Computed values

According to r²SCAN, Na3Li5O4 [P-43m] (remark: doubtful: it includes the strain energy of another functional's geometry) has an energy of mixing from Li2O and Na2O in the Fm-3m structure of 129.2 meV/atom.